VO(AsO4) (Pnma), (001) surface by r2SCAN+rVV10 => semilocal EA 5.74 eV, VBM depth below vacuum (semi-local functional) 8.01 eV
SiSe2 (I-43m) by HSE => calculated direct gap Eg^dir 3.74 eV, calculated SOC-corrected band gap 3.61 eV; vs experiment: SiSe2 (phase not stated): band gap 2.4 eV
Na₃Ge₅TaO₁₄ (No. 150), (10-12) surface by r²SCAN => γ_surf 1.0 J m⁻²
V₃Au (No. 129) by r²SCAN => calculated band-gap energy 0.0 eV; vs experiment: V3Au (A15, Pm-3n): band gap 0 eV (a metal, no gap)